| compound | symmetry | system | functional | remark | result |
|---|---|---|---|---|---|
| MoTe4W | Cmm2 | two-dimensional structure, 2-layer-thick film | MS1 | - | effective mass of electrons 0.38 m₀ |
| Cu4Mo | I4/mmm | (110) surface plane, t_film = 3.6 Å | LDA | doubtful: it includes the strain energy of another functional's geometry | surface energy γ 2.5 J m⁻² |
| MgO8Sr2V2 | R-3m | - | r²SCAN | - | mean atomic volume 13 Å³ per atom |
| BaSb2Zn2 | P-3m1 | (10-11) surface plane, t_film = 10.5 Å | PET-OMAD-S (machine-learned potential) | - | surface energy γ 0.3 J m⁻² |
| stibnite diantimony trisulfide | - | C atom occupying a S lattice site (2-fold site), 1 of 24 replaced | vdW-DF-C09 | doubtful | total spin magnetic moment of the cell 0.250 Bohr magnetons; maximum local spin moment 0.203 Bohr magnetons |
| CuLa4Mg | P4/mmm | Au atom occupying a Mg lattice site, 11.1% Au doping | HSE | - | electronic DOS in a window of about ±0.4 eV centered on the Fermi energy 1.008 states/eV per atom |
| MoRh2W | I4/mmm | neutral Mo-on-W antisite defect, periodic cell with 32 atoms | r2SCAN+rVV10 | - | electronic DOS in a window of about ±0.4 eV centered on the Fermi energy 0.561 states/eV per atom |
| CoNiW2 | C2/m | (010) surface plane, t_film = 6.9 Å | r²SCAN | - | theoretical electronic band gap 0.0 eV |
| Cu7Rh | Fm-3m | neutral missing Cu atom (next to 10 Cu and 2 Rh), 32-atom host supercell, Rh-rich regime | GGA-PBEsol | - | E_form 1.5 eV |
| Ga2PdY | Cmcm | Ge atom occupying a Ga lattice site, 1 of 16 replaced | HSE03 | - | electronic DOS in a window of about ±0.4 eV centered on the Fermi energy 0.327 states/eV per atom |
| orthorhombic BeSiN2 | Pna21 | (100) surface, 5.0 Å film | WC | doubtful: it includes the strain energy of another functional's geometry | surface energy γ 2.5 J m⁻² |
| AlAs6In6P | Imm2 | neutral In-on-As antisite defect (site 1 of 3), periodic cell with 28 atoms | r²SCAN | - | theoretical occupied-unoccupied gap 0.000 eV |